First-principles data

According to ωB97X-D3(BJ), the product complex of the gas-phase protolysis Ti(N(CH3)2)4 + N2H4 → Ti(N(CH3)2)3(NH2NH) + HN(CH3)2 (spin multiplicity 1) has a distance between the H and N atoms that become bonded in the reaction of 1.02 Å and a MBO of the H–N bond that forms in the reaction of 0.93.
At the HSE06 level, a vacancy of O in MgO in Fm-3m (charge +1, spin 1/2, about Oh symmetry) shows a total spin population on the Mg atoms of 0.76 electrons and a total spin population on the O atoms of 0.24 electrons.
According to HSE06, a Si atom (bonded to 4 O at 1.60 to 1.62 Å; 6.3 Å into the amorphous SiO2 from the interface) in a stack of amorphous SiO2 capped with amorphous La2O3 (remark: one small model of the interface) has a ground-state intrinsic atomic orbital (IAO) charge on the silicon atom of 1.85 e.
According to r2SCAN, diffusion of interstitial H in Re in P63/mmc (at the highest-energy saddle point for 3D diffusion, H coordinated by 3 Re) has a q_Bader(H) of -0.38 e and a QTAIM atomic basin volume of H of 2.8 Å3.
At the rev-vdW-DF2 on r2SCAN+rVV10 geometries level, the reaction Zn-O + H2O → Zn-OH + H-O of one molecule with one Zn-O bond in Zn2SiO4 with an amorphous structure (at one 2.09 Å bond picked for a low product, with the attacked Zn bonded to 4 O, and the leaving O to 1 Si and 2 Zn at angles of 97° and 137° to the bond) (remark: barely checked against measurements; a learned potential made the glass; probably about 0.2 eV too low, to judge by coupled cluster on molecules; the search is unsure in glasses with a metal; a higher saddle may lie on the way) shows a saddle-point energy (isolated molecule + pristine glass taken as zero) of -0.07 eV and an activation barrier ΔE‡ referenced to the molecule's most stable precursor state at the bond of 0.80 eV.
According to r2SCAN+rVV10, a surface O atom (bonded to H and Ga, and to Al of the adsorbate; donating an H bond to O; 0.1 Å above the adsorbate-free surface's top heavy atom) beside intact adsorbed AlMe3 on OH-terminated amorphous InGaZnO4 (6.9 OH nm⁻²) (adsorbed at a surface density of 0.86 × 10¹⁴ per cm²) (remark: one small patch, and a learned potential made the glass; the surface is metastable, as it has a lower form; at best metastable, as a reacted form is lower) has a length of the O–H bond of 0.99 Å, a length of the O–Ga bond of 1.83 Å, a length of the O-Al bond to the adsorbed species of 1.89 Å and a H-bond distance between its own H and the accepting O atom of 1.77 Å.
At the G0W0 from r2SCAN + r2SCAN relaxation energies level, K at the C position in 3C-SiC (remark: an unsure finite-size correction; not converged with the cell's size; not checked against measurements) shows a (4+/3+) thermodynamic transition level above the valence band edge of 0.47 eV and a (3+/2+) thermodynamic transition level above the valence band edge of 1.31 eV.
According to r2SCAN+rVV10, one Pb atom on suspended single-layer 1H-MoS2 with a pair of neighbouring V_S in the upper face (remark: not checked against measurements; assumes that the spin changes freely) has an activation energy for passing through the sheet from above, starting from the landing site of 6.33 eV and a ΔE‡ for upward passage through the sheet, relative to the landing site on the lower face of 4.84 eV.
At the rev-vdW-DF2 level, the reaction SiHOCH(CH3)2* → CH3CH(CH3)O* + SiH* on Si-terminated C49-TiSi2(021) (axes a < c < b) shows a d(O–Si) at the transition state for the bond being cleaved of 2.23 Å, an absolute value of the transition-state imaginary frequency, frozen slab of 160 cm^-1, a net adsorbate charge at the transition state from Bader analysis of -0.63 e and a ΔE_ZPE‡ for the forward reaction of -0.04 eV.
At the r2SCAN+rVV10 level, the reaction Si-Si + NH3 → Si-NH2 + H-Si of one molecule with one Si-Si bond in amorphous hydrogenated silicon with 10 at.% hydrogen content (simulated as H12Si108) (at one 2.48 Å bond picked for a low transition state, with the attacked Si bonded to 1 H and 3 Si, and the leaving Si to 4 Si at angles of 101°, 118° and 126° to the bond) (remark: barely checked against measurements; a learned potential made the glass; other bonds change too; probably about 0.2 eV too low, to judge by coupled cluster on molecules; the highest of 2 saddles; includes the molecule's move from another atom, where it may react more easily) shows an activation barrier ΔE‡ referenced to the molecule's most stable precursor state at the bond of 1.47 eV.
According to HISS, Au on Si's site next to interstitial H in diamond cubic Si in Fd-3m (net spin 2 μB at charge 0 and 1 μB at charge -1) (remark: the spin is unsure; other motions may carry the capture; one vibration describes it poorly; such barriers missed their lab check, and real ones can be far lower) has a Marcus activation energy for hole capture by the defect in charge state -1 of 0.43 eV.
At the transition-state theory with Eckart tunneling on PW6B95-D3(BJ)//ωB97X-D3(BJ) level, the gas-phase reaction CH3CH2SH + Si(OCH3)(OSiH3)3 → Si(OH)(OSiH3)3 + CH3CH2SCH3 (second reactant: a molecular model of a methoxy group; surface modeled: silica) (remark: not checked against measurements) shows a base-10 logarithm of the limiting high-pressure rate constant k∞ in cm³ molecule⁻¹ s⁻¹ at 100 °C of -54.0, a base-10 logarithm of the limiting high-pressure rate constant k∞ in cm³ molecule⁻¹ s⁻¹ at 200 °C of -46.0, a base-10 logarithm of the limiting high-pressure rate constant k∞ in cm³ molecule⁻¹ s⁻¹ at 300 °C of -40.8 and a base-10 logarithm of the limiting high-pressure rate constant k∞ in cm³ molecule⁻¹ s⁻¹ at 400 °C of -37.0.